Calculated properties

Compound & Space group & Case & Method & Result \\
\hline
InBi & P-6m2 & (11-20) surface, 15.4 Å film & optPBE-vdW & theoretical VBM–CBM gap 0.00 eV \\
Zr$_2$Pt$_3$PdSi$_4$ & P$\bar{4}$m2 & neutral interstitial silicon (Si$_{\mathrm{i}}$), 40-atom cell & DFT (r2SCAN) & N(E) within ~0.4 eV of E$_F$ 0.389 states/eV per atom \\